Simulation summary

rhombohedral ordered Cd0.25Hg0.75Te [R3m, #160] by hybrid DFT (HSE06) => calculated energy of the lowest unoccupied state relative to the highest occupied state 0.194 eV
monoclinic Ge3BiGaTe6 [Cm, #8], neutral Ge vacancy (site 2 of 3), cell size N_atoms = 33 by r²SCAN+rVV10 => average outward relaxation of the first-neighbor shell around the defect -0.017 Å, largest displacement of a host atom 0.238 Å
rhombohedral InSbGeTe4 [R3m, #160], 2D form, 2-layer-thick film by SCAN (remark: doubtful: the gap is so narrow that the bands may be crossed or inverted) => calculated direct band gap 0.407 eV
tetragonal Hf3Cu [P4/mmm, #123] by rev-vdW-DF2 => calculated electronic band gap 0.00 eV
PdPtSb2 [P-3m1], (10-10) surface, 3.6 Å film by DFT (r2SCAN) => WF 5.18 eV
cubic Sr2TiCrO6 [Fm-3m, #225], N incorporated on the O sublattice, 1/24 substitution by DFT (r2SCAN) => N(E) within ~0.4 eV of E_F 0.184 states/eV per atom, spin polarisation near the Fermi level 99.42 %, total magnetic moment per cell 7 Bohr magnetons, maximum site-projected spin moment 1.840 Bohr magnetons
cubic SmRh2 [Fd-3m, #227] by DFT (PBEsol) => N(E) within ~0.4 eV of E_F 3.060 states/eV per atom, spin polarisation near the Fermi level 80.87 %, maximum site-projected spin moment 5.347 Bohr magnetons
ZrBi [P213], (001) surface, 5.8 Å film by DFT (LDA) => N(E) within ~0.4 eV of E_F 0.663 states/eV per atom
tetragonal ordered Mg0.25Zn0.75Cu [P4/mmm, #123], neutral Zn vacancy (site 3 of 3), 32-atom supercell, referenced to the pure elements by DFT (r2SCAN) => energy of formation 1.28 eV
triclinic Ti2Sn3Se10 [P-1, #2], Sb incorporated on the Sn sublattice (site 2 of 2), 1/6 substitution by PET-OMat-S (machine-learned potential) (remark: doubtful: it includes the strain energy of another functional's geometry) => substitution energy E_sub 0.27 eV
Ga6Te5Se, Hg incorporated on the Ga sublattice (site 2 of 6) in a sheet, 1/18 substitution by DFT (r2SCAN) => substitution energy E_sub 1.34 eV
MoCo2 [Cmcm], (001) surface, 4.1 Å film by PBEsol+SOC => surface formation energy 2.83 J/m^2
(11-20)-oriented hexagonal Nb4InC2Bi surface [P-6m2, #187], thickness t = 6.5 Å by hybrid DFT (HSE06) => calculated electronic band gap 0.00 eV
monoclinic Zr3Ta2Ti3Si8 [Pm, #6], neutral Zr vacancy (site 1 of 3), cell size N_atoms = 32 by DFT (r2SCAN) => average outward relaxation of the first-neighbor shell around the defect -0.060 Å, largest displacement of a host atom 0.094 Å
(0 0 1)-oriented tetragonal CdSn4Se5 surface [I4/mmm, #139], thickness t = 14.7 Å by SCAN+rVV10 (remark: doubtful: it includes the strain energy of another functional's geometry) => surface formation energy 0.39 J/m^2
triclinic Sr4Hf3ZrO12 [P-1, #2], Ba incorporated on the Sr sublattice (site 2 of 2), 1/8 substitution by DFT (r2SCAN) => lattice constant a 5.803 Å, cell parameter along the b axis 5.819 Å, c 8.200 Å, doped-site bond distance d_avg, averaged over the 8 nearest neighbours 2.809 Å, relative change in mean atomic volume 0.973 %
W4Mo3CrC8 [Amm2], neutral Mo vacancy (site 3 of 3), 32-atom cell, from the pure elements by optB86b-vdW (remark: doubtful: it includes the strain energy of another functional's geometry) => energy of formation 6.05 eV
monoclinic Pd5Zn [C2/m, #12] by MACE-MPA-0 (machine-learned potential) => atomic volume 15.2 Å3/atom
Nb15In [Pm-3m], neutral N interstitial, 32-atom cell by r²SCAN+D3(BJ)-ATM => N(E) within ~0.4 eV of E_F 0.969 states/eV per atom
trigonal K2GeF6 [P-3m1, #164], neutral O in an interstitial position, 27-atom supercell, referenced to the pure elements by vdW-DF-cx (remark: doubtful: it includes the strain energy of another functional's geometry) => energy of formation 2.44 eV
monoclinic AgGaSTe [Cc, #9] by r²SCAN+SOC (remark: doubtful: it includes the strain energy of another functional's geometry) => formation energy from the elements -0.46 eV/atom
Ta4Pd [Fmmm], (010) surface, 9.0 Å film by r²SCAN+SOC => N(E) within ~0.2 eV of E_F 0.972 states/eV per atom
tetragonal Cu2InBS4 [I-4, #82], Sb incorporated on the S sublattice, 1/20 substitution by DFT (r2SCAN) => total magnetic moment per cell 1 Bohr magnetons, maximum site-projected spin moment 0.128 Bohr magnetons
monoclinic Sc4Al3N7 [C2/m, #12], Zn incorporated on the Al sublattice (site 1 of 2), 1/9 substitution by hybrid DFT (HSE06) => calculated largest energy gap near the Fermi level 1.893 eV, calculated energy of the lowest unoccupied state relative to the highest occupied state 0.000 eV